We ran PBE+D3(BJ) on ZrTiS4 (#164) (-2.4% isotropic strain within the (0001) plane) and found that its perpendicular strain ε⊥ along the (0001) normal is 0.758 %.